Computed values

With r²SCAN+rVV10, we obtain for monoclinic NH4CaBr3 [#4] a hole density of states mass of 2.7 m_e, an effective density of valence states at 300 K of 1.1e+20 per cm³ and a distance to the next valence band of 0.01 eV.

With r²SCAN, we obtain for CsGaHP3O10 [C2] an electrons per atom (filled shells, Cs 5p) of 6.0, a band centre from the valence band top (filled shells, Cs 5p) of -5.35 eV, an electrons per atom (filled shells, Ga 4s) of 0.5, a band centre from the valence band top (filled shells, Ga 4s) of -7.56 eV, an electrons per atom (filled shells, Ga 4p) of 0.8 and a band centre from the valence band top (filled shells, Ga 4p) of -5.34 eV.

With r²SCAN+rVV10 shifted to the HSE06 gap, we obtain for monoclinic C24H16N2 [#8] an onset of direct absorption at 1 per μm of 3.73 eV, a calculated onset above band gap of 0.02 eV, an onset of direct absorption at 10 per μm of 3.74 eV, a direct absorption at 589 nm of 0.00 per μm and an efficiency of an ideal solar cell 0.5 μm thick by direct absorption of 0.5 %.

Calculations on monoclinic Ti2IrSe6 [#12] with r²SCAN+rVV10 yield an interband ε2 (3 eV) of 9.3 and an interband ε2 (5 eV) of 7.4.

With r²SCAN shifted to the HSE06 gap, we obtain for orthorhombic GdYbS3 [#63] a refractive index at 589 nm (along a) of 1.56, a refractive index at 589 nm (along b) of 2.42 and a refractive index at 589 nm (along c) of 1.56.

Calculations on MgO [P63mc] with r²SCAN yield an energy above hull of 135 meV/atom, a cohesive energy of 5.11 eV/atom and a density of 2.82 g/cm³. When MgO (Fm-3m) is measured, the cohesive energy is 1000 kJ/mol (not a direct heat of vaporisation). When MgO (magnesia, Fm-3m) is measured, the density is 3.58 g/cm³.

Calculations on orthorhombic BaYSi2 [#63] with r²SCAN yield a nearest neighbours (Si–Si) of 2.41 Å, a nearest neighbours (Y–Si) of 3.04 Å and a nearest neighbours (Ba–Si) of 3.37 Å.

With r²SCAN, we obtain for tetragonal YMg3Rh4 [#123] an electrons per atom (filled shells, Y 4d) of 2.3, a band centre from the Fermi level (filled shells, Y 4d) of -2.45 eV, an electrons per atom (filled shells, Rh 4d) of 8.7 and a band centre from the Fermi level (filled shells, Rh 4d) of -1.87 eV.